1. Ti2SSe3 [P3m1]: PBE+D3(BJ) mean atomic volume 19.9 Å³/atom
2. MgZn6O7 [Imm2], +1% equibiaxial strain in (001): rigid-ion Morse (force field) mean atomic volume 11.8 Å³/atom
3. GeZnSnO4 [Pmma]: MACE-MPA-0 (machine-learned potential) formation energy from the elements -1.45 eV per atom
4. AlB5N6 [P-62m]: PBE+D3(BJ) calculated bandgap energy 2.79 eV